Calculated properties

Crystal	Space group	Case	Method	Remark	Result
RhAl (rhodium aluminide)	Pm-3m	free-standing (110) slab, 5.05 nm thick,, 24-layer slab at 300 K, current in the [1-10] direction	RPBE on rescaled r2SCAN geometries	not checked against measurements	ballistic conductance per width 24.9 G₀/nm; ballistic conductance per cross-sectional area 0.376 ×10¹⁵ S/m²; ratio to the bulk's ballistic conductance per area 0.897; ratio to the bulk's conductivity (at the same constant relaxation time) 0.771
amorphous In-Ga-Zn oxide (In:Ga:Zn = 1:2:1)	-	O atom (bonded to 1 In and 3 Zn; 3.56 Å from the defect) at interstitial H (charge -1; as H on metal; nearest metals Ga at 1.6 Å, Zn at 2.2 Å, Zn at 2.6 Å, Ga at 3.1 Å and Ga at 3.2 Å)	HSE06 on r2SCAN geometries	such values missed their lab check; a learned potential made the glass; usually not the lowest form at this charge; includes a lasting rearrangement of the glass	quadrupole coupling C_Q of ¹⁷O -2.21 MHz
pristine platinum (111) substrate	-	C atom (bonded to 3 H and N; one of 6 alike) of intact adsorbed HfCp(NMe2)3, coverage 0.94 × 10¹⁴ cm⁻²	r2SCAN ΔSCF on r2SCAN+rVV10 geometries	not checked against measurements	core-level C 1s binding-energy shift (relative to C bonded to 3 H and N in gaseous HfCp(NMe2)3, after adding the adsorbate-free surface's work function) 0.23 eV; initial-state part of the C 1s shift (relative to C bonded to 3 H and N in gaseous HfCp(NMe2)3, after adding the adsorbate-free surface's work function) 2.53 eV; final-state (screening) part of the C 1s shift (relative to C bonded to 3 H and N in gaseous HfCp(NMe2)3, after adding the adsorbate-free surface's work function) -2.30 eV
an extra Au atom in fluorosilicate glass (SiOF) with 7% F	-	charge 0, mean over cells' lowest sites	HSE06 on r2SCAN geometries	not checked against measurements; the glass is a bond-switching model	solution energy (against a free Au atom) 0.09 eV